1. bare Rh(111), surface Rh atom (bonded to 9 Rh, and to O of the adsorbate; level with the adsorbate-free surface's top heavy atom) beside intact adsorbed dicobalt hexacarbonyl tert-butylacetylene, coverage 1.01 per nm²: r2SCAN on r2SCAN+rVV10 geometries (remark: at best metastable, as a reacted form is lower) net Bader charge of the rhodium atom in the ground state 0.11 e, Rh Bader charge (core-hole state, incl. hole charge) -0.03 e